DFT results

[PBE+D3] aragonite-type lanthanum borate, (010) face, 7.6 Å film (remark: doubtful: it includes the strain energy of another functional's geometry): γ_surf = 1.6 J m-2
[r²SCAN] Cr2Nb2CN (No. 11), neutral Cr-site vacancy (V_Cr) (next to 1 C), 24-atom cell, from the pure elements: defect formation enthalpy ΔH_f = 3.1 eV
[GGA-PBE] titanium disilicide, (100) slab, about 7 Å thick, with Ta for the outermost Ti: density of states within about 0.2 eV of the Fermi energy = 0.616 states/eV per atom
[r²SCAN+rVV10] silicon dioxide (No. 141), (100) face, 5.3 Å film: electron affinity = 2.3 eV; vs observed: SiO2 (phase not stated): electron affinity = 0.9 eV
[r²SCAN+D3(BJ)-ATM] Nb2TaHf3N6 (No. 156), S at the N position (S_N) (site 1 of 6), 16.7% S: density of states within about 0.4 eV of the Fermi energy = 0.311 states/eV per atom
[GGA-PBEsol] hexagonal diamond tin, (10-11) face, 8.8 Å film, hydrogen-capped: ionization potential = 4.6 eV
[WC] ordered Sc0.8In0.2N (No. 139) (remark: doubtful: it includes the strain energy of another functional's geometry): formation energy from the elements = -1.8 eV per atom
[PBE+D3(BJ)] BiSbTe3 (P2/m), Pb substituting for Bi, 12.5% Pb: unit cell dimension a = 7.525 Å, lattice parameter b = 4.297 Å, lattice parameter c = 10.40 Å, average bond length at the dopant site (6 nearest neighbors) = 3.186 Å, change in average atomic volume = -0.004 %
[GGA-PBEsol] BiAlAg6 (No. 25), Mg at the Al position (Mg_Al), 1 in 4: density of states within about 0.4 eV of the Fermi energy = 0.274 states/eV per atom
[MACE-MPA-0 (machine-learned potential)] Cd4SSeTe2 (No. 25): B_0 = 39 GPa
[r²SCAN+D3(BJ)] beta-gallium(II) selenide, Cd at the Ga position (Cd_Ga), 1 in 16 (remark: doubtful): substitution energy = 1.2 eV
[GGA-PBE] Nb2YLaO8 (No. 5), neutral Nb-site vacancy (V_Nb) (site 2 of 2), 24-atom cell, from the pure elements (remark: doubtful: it includes the strain energy of another functional's geometry): defect formation enthalpy ΔH_f = 12.1 eV
[r²SCAN] Al3SbP2 (No. 9): unit cell dimension a = 6.974 Å, lattice parameter b = 12.10 Å, lattice parameter c = 6.960 Å
[LAK] In2Sb6Se6TeS5, atomically thin sheet (remark: doubtful: it includes the strain energy of another functional's geometry): mixing enthalpy ΔH_mix with respect to InSb3Se3Te3 and InSb3Se3S3 in the same 2D structure = 14.11 meV atom⁻¹
[GGA-PBEsol] AlLaH6 (No. 166): theoretical electronic band gap = 2.3 eV
[LDA] BiSbSe2Te (R3m) (remark: doubtful: the gap is so narrow that the bands may be inverted): hole effective mass m_h* harmonically averaged over directions = 0.068 mₑ
[LDA] PbSi5C6 (No. 8), P at the Si position (P_Si) (site 3 of 5), 1 in 10 (remark: doubtful: it includes the strain energy of another functional's geometry): substitution energy = 1.8 eV
[LDA] InAlN2 (I-42d), (110) surface, 10.0 Å film: electron affinity = 4.6 eV
[GGA-PBE] Ga3Al2Sb5 (Cm), Zn substituting for Al (site 2 of 2), 1 in 6: unit cell dimension a = 7.620 Å, lattice parameter b = 4.404 Å, lattice parameter c = 18.02 Å, average bond length at the dopant site (4 nearest neighbors) = 2.648 Å, change in average atomic volume = -0.547 %
[MACE-MPA-0 (machine-learned potential)] W2MoSi6 (C222), neutral W-on-Mo antisite, 36-atom cell, from the pure elements: defect formation enthalpy ΔH_f = 0.5 eV
[GGA-PBE] TaZr2HfS8, atomically thin sheet: electron work function = 5.5 eV
[GGA-PBE] Pt3NiCo4B4 (No. 38): magnetization M = 0.4 μB/atom
[GGA-PBEsol] WVS2Se2, Fe at the W position (Fe_W) in a sheet, 25% Fe (remark: doubtful): density of states within about 0.4 eV of the Fermi energy = 0.323 states/eV per atom
[r²SCAN+rVV10] CoNiSi2 (Pmm2), (110) surface, 6.5 Å film: density of states within about 0.2 eV of the Fermi energy = 0.486 states/eV per atom, spin polarisation in the vicinity of the Fermi level = -14.03 %, max. atomic spin moment m_s = 0.758 μ_B
[TPSS] SnHfO4 (No. 65), neutral O-site vacancy (V_O) (next to 1 Hf and 2 Sn), 24-atom cell, from the pure elements (remark: doubtful: it includes the strain energy of another functional's geometry): defect formation enthalpy ΔH_f = 4.4 eV
[PBE+D3(BJ)] GaAl2In9Te3Se9 (No. 157): conduction-band effective mass = 0.09 mₑ
[GGA-PBEsol] Ta2PdS3TeSe2, atomically thin sheet (remark: doubtful: it includes the strain energy of another functional's geometry): mixing enthalpy ΔH_mix with respect to PdTa2S3Se3 and PdTa2S3Te3 in the same 2D structure = 6.587 meV atom⁻¹
[PET-OMat-S (machine-learned potential)] Heusler MnFe2Al (Fm-3m), Co substituting for Fe, 1 in 16 (remark: not the ground state): substitution energy = -0.2 eV
[HSE06@PBE] ordered Sb2S1.5Te1.5 (No. 8), atomically thin sheet, 1 layer: theoretical electronic band gap = 1.2 eV
[rev-vdW-DF2] W3TaS7Se (No. 156), neutral S-site vacancy (V_S) (site 5 of 7), 36-atom cell: density of states within about 0.4 eV of the Fermi energy = 0.214 states/eV per atom
[GGA-PBEsol] V2HfSi (Fm-3m), neutral Hf-on-V antisite, 32-atom cell, from the pure elements (remark: doubtful): defect formation enthalpy ΔH_f = 0.9 eV
[PBE+D3(BJ)] Mo2W2S5Te3 (No. 8): mean interlayer d-spacing = 6.763 Å